DFT results

Q: What does HSE06 on r²SCAN geometries give for an In atom (bonded to 6 O; 3.70 Å from the defect) at interstitial H (charge -1; as a hydroxyl; nearest metals Zn at 2.5 Å, Zn at 2.7 Å, In at 2.7 Å, In at 3.0 Å and In at 3.0 Å) in amorphous In-Zn oxide (In:Zn = 2:1) (remark: such values missed their lab check, which had only other elements; a learned potential made the glass; the structure isn't a minimum in HSE06; it may ionize in a larger cell; metals trap two of the electrons, and in HSE06 such forms are almost never as stable as charge +1; includes a lasting rearrangement of the glass; the sign means little, as η is near 1)?
A: The QCC C_Q for In-115 is -139 MHz.